DFT results

LaAu$_{4}$Ga$_{4}$ (P4$_{2}$/nmc, #137) / r2SCAN / La 5d projected DOS at the Fermi level (states/eV per La atom) 0.86 / La 4f projected DOS at the Fermi level (states/eV per La atom) 0.14 / Au 5d projected DOS at the Fermi level (states/eV per Au atom) 0.10 / Ga 4s projected DOS at the Fermi level (states/eV per Ga atom) 0.067 / Ga 4p projected DOS at the Fermi level (states/eV per Ga atom) 0.40
Ti3GeO7 (P21/m) / r2SCAN+U shifted to the HSE06 gap / index of refraction at 589 nm for light polarized perpendicular to the ab-plane 2.39 / refractive index along the a axis at 589 nm 2.45 / b-axis refractive index at 589 nm 2.46
SrZnF$_{6}$ (P-1, #2) / r2SCAN / Pugh's ductility index (B/G) 1.67 / v$_{l}$ 3.84 km/s / shear-wave speed c$_{s}$ 2.21 km/s / Debye-averaged speed of sound 2.46 km/s / Debye characteristic temperature 311 K / theoretical minimum κ$_{L}$ 0.83 W m⁻¹ K⁻¹
Fr$_{2}$Ti$_{2}$O$_{5}$ (C2/m, #12) / r2SCAN+U / Fr-site V$_{zz}$ 20.9 ×10²¹ V/m² / η of the EFG at Fr 0.82 / Ti-site V$_{zz}$ -1.92 ×10²¹ V/m² / η of the EFG at Ti 0.84 / magnitude of C$_{Q}$(Ti) 11.4 MHz / highest-frequency Ti NQR line 2.27 MHz
K2Mg3AcF12 (R-3m) / r2SCAN / V/N 14.4 Å³ per atom
RuSnCa2O6 (P21/c, No. 14) / r2SCAN / ⟨q$_{Bader}$⟩(Ca) 1.60 e / ⟨q$_{Bader}$⟩(Sn) 2.53 e / ⟨q$_{Bader}$⟩(Ru) 1.87 e / ⟨q$_{Bader}$⟩(O) -1.27 e
Au$_{3}$Cd (I4/mmm, #139) / r2SCAN / enthalpy of formation -0.16 eV per atom
C26H28CoF2N4O10 (P-1) / r2SCAN+rVV10 / magnetic moment per atom 0.04 μB per atom
Sc$_{2}$AgAu$_{3}$ (P4mm, #99) / r2SCAN / shortest Sc–Au distance 2.83 Å / shortest Ag–Au distance 2.87 Å / NN Au–Au separation 2.88 Å
BaCaAsF (P4/nmm, #129) / r2SCAN+rVV10 / elastic stiffness C11 80.0 GPa / elastic stiffness C12 16.0 GPa / elastic stiffness C13 32.2 GPa / elastic stiffness C33 41.6 GPa / elastic stiffness C44 16.6 GPa / elastic stiffness C66 22.7 GPa
Hf$_{2}$(AsO$_{4}$)$_{2}$(SO$_{4}$) (Cc, #9) / r2SCAN / ΔE(VB1–VB2) 0.03 eV
sulphotsumoite (Bi$_{3}$Te$_{2}$S) / r2SCAN+rVV10 / Bi 6s electron count per atom (filled states) 1.9 / occupied Bi 6s band center relative to the Fermi level -11.05 eV / Bi 6p electron count per atom (filled states) 2.7 / Te 5s electron count per atom (filled states) 1.9 / occupied Te 5s band center relative to the Fermi level -11.37 eV / Te 5p electron count per atom (filled states) 4.3